Computed values

SevenNet-l3i5 (machine-learned potential) run on intermetallic Y3AuZn2 (P-3m1, no. 164) finished: atomic volume = 23.4 Å3/atom